DFT results

Within GGA-PBE, Ga₆Ce [P4/nbm, #125] is found to have a net magnetic moment of 0.00 μB per atom. Within r²SCAN, Rh₃LuB₂ [P6/mmm, #191] is found to have a formation energy of -0.76 eV per atom. Within r²SCAN+D4, SCl6 [I-4] is found to have a formation energy of -0.27 eV per atom. Within r²SCAN+rVV10, BiTeF [P3m1, #156] is found to have a volume of 24.7 Å³ per atom. Within r²SCAN, Ba2CaAl3Ge3 [P-31m] is found to have a volume of 26.7 Å³ per atom. Within r²SCAN+D4, iridium ditelluride [P3̄m1, #164] is found to have a formation energy of -0.31 eV per atom. Mn₂MgSr₂As₂O₂ [I4/mmm, #139] was studied in r²SCAN, where its formation energy equals -1.84 eV per atom. Within r²SCAN+rVV10, Mg₂O₃H₃Cl [Pm, #6] is found to have a net magnetic moment of 0.00 μB per atom. Within r²SCAN+rVV10, CdTl₂Te₄ [I4̄2d, #122] is found to have a density of 6.93 g/cm³, an energy above competing phases of 51 meV/atom and a cohesive energy of 2.55 eV/atom. Within r²SCAN, MnLiTe₂ [P3₁21, #152] is found to have a formation energy of -0.68 eV per atom. CsKH2 [P3m1] (start: HSE06) was studied in GW (G₀W₀@HSE06), where its calculated band gap equals 5.60 eV. Within r²SCAN+rVV10, Th₃C₂S₂ [R3̄m, #166] is found to have a net magnetic moment of 0.00 μB per atom.